First-principles data

FeVO4 (F-43m) / HSE / theoretical minimum direct band gap 3.86 eV / mass density 2.08 g/cm³ [lab value: FeVO4 (P-1): optical gap 2.1 eV, density 3650 kg/m³]
ZnHfF6 (Fm-3m, No. 225) / GGA-PBE / formation enthalpy -3.23 eV atom⁻¹
CdMn2O3 (Imm2, No. 44), start: HSE06 / G₀W₀@HSE06 / bandgap from single-shot GW on top of HSE06 1.57 eV / spin-conserving Eg^dir (G0W0/HSE06) 1.57 eV / CBM exchange splitting (G0W0, HSE06 starting point) 0.00 eV / energy separation between spin-up and spin-down valence band maxima from one-shot GW on HSE06 0.00 eV
KB2H7 (Pmn2_1, No. 31) / GGA-PBE / mass density 0.97 g/cm³ / ΔE vs. competing phases 43 meV/atom / cohesive energy of the solid 3.17 eV atom⁻¹
NdTe (Fm-3m, No. 225) / r2SCAN+rVV10 (remark: 4f levels left out) / theoretical band gap 0.00 eV
Pt3In7 (Im-3m, No. 229) / r²SCAN / mass density 10.74 g/cm³ / ΔE vs. competing phases 11 meV/atom / cohesive energy of the solid 3.92 eV atom⁻¹ / electronic density of states at the Fermi level N(EF) 0.19 per eV per atom
SrZn2As2 (P6_3/mmc, No. 194) / r²SCAN / theoretical band gap 0.74 eV
RbNaTa2O6 (Fm-3m, No. 225) / r²SCAN / V/N 12.7 Å^3/atom